First-principles data

Formula  Space group  System  Functional  Remark  Result  experiment
Ta3W2N5  P-6m2  at the lattice parameters of Ta3Nb2N5  DFT-PBEsol  -  mean distance to the nearest neighbour 2.214 Å; mean distance from the W site to its 6 nearest neighbours 2.204 Å  -
vacancy-ordered double perovskite Cs2SnBr6  -  -  MS-PBEl  -  volume 42 Å³ per atom  -
InAl2N3  P-3m1  uniaxial strain ∥ [11-20]: +0.8%  SG4  -  calculated smallest direct gap 2.847 eV  -
rhombohedral PbZrO3  R3m  -  DFT-r2SCAN  doubtful: two programs disagree under PBEsol  static dielectric constant 42  PbZrO3 (Pbam): static permittivity 200